{"compound": "O–Co pair (neutral atoms, isolated)", "system": "zero of energy at infinitely separated atoms, lowest electronic state obtained", "method": "scalar-relativistic ωB97M-V", "remark": "not checked against measurements", "interaction energy (0.4 Å apart) [eV]": 867.4, "interaction energy (0.45 Å apart) [eV]": 603.0, "interaction energy (0.5 Å apart) [eV]": 421.1, "interaction energy (0.6 Å apart) [eV]": 214.1, "interaction energy (0.7 Å apart) [eV]": 115.5, "interaction energy (0.8 Å apart) [eV]": 65.19}